Computed values

When Au2Nb in P6/mmm is calculated with r2SCAN, the field gradient Vzz (Au) is 11.6 ×10²¹ V/m² and the field gradient's asymmetry (Au) is 0.00. We ran HSE06 + spin-orbit coupling on valence-band holes in ordered Mg0.2Zn0.8S in P3m1 and found that its Seebeck coefficient at 300 K (doping 1e+18 per cm³) is 510 μV/K, its Seebeck coefficient at 300 K (doping 1e+19 per cm³) is 317 μV/K, its Seebeck coefficient at 300 K (doping 1e+20 per cm³) is 146 μV/K and its Seebeck coefficient at 300 K (doping 1e+21 per cm³) is 54 μV/K. When Ti2VZn in P4/mmm is calculated with r²SCAN + spin-orbit coupling, the magnetic anisotropy energy is 0.029 meV per magnetic atom. When HoPtAl in Pnma is calculated with r2SCAN, the field gradient Vzz (Pt) is 33.5 ×10²¹ V/m² and the field gradient's asymmetry (Pt) is 0.51. We ran r2SCAN on the 193Ir Mössbauer effect in Ga6IrBa2 in P-3m1 and found that its quadrupole splitting (Ir) is 0.47 mm/s, its field gradient Vzz (Ir) is 3.07 ×10²¹ V/m² and its field gradient's asymmetry (Ir) is 0.00. We ran r²SCAN with HSE06 band edges on the V_{Dy} defect in rhombohedral DyOF (remark: 4f levels left out) and found that its transition level above valence band (+3/+2) is 0.43 eV. When AgLaSrTe2S in Cmcm is calculated with HSE06 + spin-orbit coupling, the undoped Seebeck coefficient (a, 600 K) is 13 μV/K, the undoped Seebeck coefficient (b, 600 K) is 160 μV/K and the undoped Seebeck coefficient (c, 600 K) is -430 μV/K. We ran r2SCAN on Ga12Pt6Ba in R-3m and found that its field gradient Vzz (Ba) is 0.87 ×10²¹ V/m², its quadrupole coupling size (Ba) is 4.99 MHz, its highest NQR line (Ba) is 2.49 MHz, its field gradient Vzz (Pt) is -4.02 ×10²¹ V/m² and its field gradient's asymmetry (Pt) is 0.16. We ran r2SCAN on Mn3Co4Ge in I4/mmm and found that its lowest plasmon is 16.60 eV and its width of hyperbolic range is 0.00 eV. We ran r²SCAN+rVV10 shifted to the HSE06 gap on RhTl4SbCl12 in P4/mmm and found that its direct absorption at 589 nm is 9.8 per μm. We ran r²SCAN + spin-orbit coupling on Ti2MnIr2AuGa2 in Pmm2 and found that its orbital moments (spins along a, Mn) is 0.022 μB and its orbital moments (spins along b, Mn) is 0.020 μB. We ran r²SCAN+rVV10 on IrInSe3 in R-3 and found that its field gradient Vzz (Ir) is 8.57 ×10²¹ V/m², its field gradient's asymmetry (Ir) is 0.00, its quadrupole coupling size (Ir) is 169 MHz and its highest NQR line (Ir) is 84.6 MHz. When C22H10Br2F4 in P-1 is calculated with r²SCAN+rVV10 shifted to the HSE06 gap, the Abbe number is 7.7. When FeMo2Ta3 in P4/mmm is calculated with r²SCAN + spin-orbit coupling, the orbital moments (spins along c, Mo) is 0.008 μB and the orbital moments (spins along a, Mo) is 0.008 μB. When PtRh2Ti3 in P4/mmm is calculated with r2SCAN, the field gradient Vzz (Pt) is -6.35 ×10²¹ V/m² and the field gradient's asymmetry (Pt) is 0.00. We ran r²SCAN + spin-orbit coupling on BaS3 in P2_12_12 (remark: The undoped crystal's own electrons and holes change the coefficient by 10 μV/K or more up to 10¹⁸ per cm³ at 900 K, and the second set's often at heavier doping and lower temperature too. Those values hang on the gap, and on giving electrons and holes the same relaxation time. r2SCAN usually makes a gap too narrow. HSE06 gives these bands a gap of 1.98 eV) and found that its undoped conductivity over relaxation time (a, 600 K) is 1.3e-05 ×10¹⁸ per Ω m s, its undoped conductivity over relaxation time (b, 600 K) is 0.00010 ×10¹⁸ per Ω m s and its undoped conductivity over relaxation time (c, 600 K) is 4.1e-05 ×10¹⁸ per Ω m s.